Calculated properties

We ran DFT-r2SCAN on a (0001)-oriented surface of Y6MoO12 (yttrium molybdenum oxide) (No. 148) and found that its IP is 6.11 eV.

When Lu8FeGe3O20 (No. 1) is calculated with HSEsol, the average volume per atom is 13.1 A^3/atom.

When SrHfAs2 (strontium hafnium arsenide) (No. 166) is calculated with r²SCAN+rVV10, the formation energy from the elements is -1.34 eV per atom.

When neutral V_Zn in intermetallic Mg2Ag5Zn5 (No. 12) (Zn-rich) is calculated with r²SCAN+rVV10, the formation energy is 0.52 eV.

We ran DFT-r2SCAN on Gd3WO6(BO3) (No. 173) and found that its theoretical density is 7.84 g/cm3, its ΔE vs. competing phases is -4 meV per atom and its cohesive energy is 6.97 eV per atom.

We ran DFT-r2SCAN on a (2-1-13)-oriented intermetallic Ta8Rh surface (No. 148) and found that its specific surface energy is 2.64 J/m^2.

When a (011)-oriented surface of Mo3Mn3B4 (molybdenum manganese boride) (No. 38) is calculated with DFT-r2SCAN, the specific surface energy is 2.83 J/m^2.

When CsCaCo4P4 (cesium calcium cobalt phosphide) (No. 123) is calculated with DFT-r2SCAN (remark: the magnetic order is undecided), the magnetization M is 0.16 μ_B/atom.

When a (100)-oriented wurtzite-derived zinc silicon nitride surface is calculated with DFT-r2SCAN, the adsorption energy of the undissociated H2 molecule with the r²SCAN meta-GGA is -0.10 eV.

When Ta6Nb5Rh (Immm) is calculated with DFT-r2SCAN, the formation energy from the elements is -0.12 eV per atom.

We ran DFT-r2SCAN on InSn2Br5 (I4/mcm) and found that its ion-clamped dielectric constant (r²SCAN) is 5.51.

When a (10-12)-oriented surface of Cr5Si (chromium silicide) (No. 164) (no spin) is calculated with DFT-PBEsol, the work function is 4.24 eV.